{"compound": "SiO2/Si(001) stack (structure 3)", "system": "Si vacancy (charge +1; spin moment 1 μB; 3.4 Å into the Si from the interface; nearest its centre are Si at 0.3 Å, Si at 2.2 Å and Si at 2.4 Å) in a stack", "method": "PBEsol on HSE06 geometries", "remark": "atoms' shifts narrowly missed their lab check; one small model of the interface; atoms move off their sites; the defect has rebonded away from its first site", "initial-state Si 2p binding energy shift due to the defect, for a single atom 0.3 Å from the defect centre [eV]": 0.63, "initial-state Si 2p binding energy shift due to the defect, for a single atom 2.2 Å from the defect centre [eV]": 0.53, "defect-induced initial-state Si 2p binding-energy shift averaged over 2 atoms 2.4 Å from the defect center [eV]": 0.21, "initial-state Si 2p binding energy shift due to the defect, for a single atom 2.8 Å from the defect centre [eV]": 0.86, "defect-induced Si 2p core-level binding energy shift (initial-state approximation, single atom at 3.7 Å from the defect centre, lower-valued of 2 groups there) [eV]": 0.32, "defect-induced initial-state Si 2p binding-energy shift for one atom 3.7 Å from the defect center (higher-valued of 2 site types at that distance) [eV]": 0.54}
{"compound": "amorphous InGaZnO4 capped with amorphous SiO2 (model no. 2)", "system": "O vacancy (charge 0; 5.7 Å into the amorphous SiO2 from the interface; nearest its centre are Si at 1.2 Å, Si at 1.4 Å and O at 2.2 Å) in a stack", "method": "PBEsol on HSE06 geometries", "remark": "atoms' shifts narrowly missed their lab check; one small model of the interface", "initial-state Si 2p binding energy shift due to the defect, for a single atom 1.2 Å from the defect centre [eV]": -0.21, "initial-state Si 2p binding energy shift due to the defect, for a single atom 1.4 Å from the defect centre [eV]": -0.19, "defect-induced O 1s core-level binding energy shift (initial-state approximation, single atom at 2.2 Å from the defect centre, lower-valued of 2 groups there) [eV]": 0.01, "defect-induced initial-state O 1s binding-energy shift for one atom 2.2 Å from the defect center (higher-valued of 2 site types at that distance) [eV]": 0.14, "initial-state O 1s binding energy shift due to the defect, for a single atom 2.3 Å from the defect centre [eV]": 0.08, "defect-induced O 1s core-level binding energy shift (initial-state approximation, single atom at 2.5 Å from the defect centre, lower-valued of 2 groups there) [eV]": -0.02}
{"compound": "Si2N2O film on the Si(001) substrate", "system": "O vacancy (charge 0; 0.1 Å into the Si from the interface; nearest its centre are Si at 1.4 Å, Si at 1.4 Å and O at 2.6 Å) in a stack", "method": "PBEsol on HSE06 geometries", "remark": "atoms' shifts narrowly missed their lab check; one small model of the interface", "defect-induced Si 2p core-level binding energy shift (initial-state approximation, single atom at 1.4 Å from the defect centre, lower-valued of 2 groups there) [eV]": -0.16, "defect-induced initial-state Si 2p binding-energy shift for one atom 1.4 Å from the defect center (higher-valued of 2 site types at that distance) [eV]": -0.01, "change in O 1s binding energy on introducing the defect (initial-state model, 3-atom average for the lower-valued of 2 kinds of site 2.6 Å from the defect centre) [eV]": -0.06, "defect-induced initial-state O 1s binding-energy shift for one atom 2.6 Å from the defect center (higher-valued of 2 site types at that distance) [eV]": 0.02, "defect-induced initial-state Si 2p binding-energy shift averaged over 2 atoms 3.1 Å from the defect center [eV]": 0.16, "initial-state Si 2p binding energy shift due to the defect, for a single atom 3.3 Å from the defect centre [eV]": 0.02}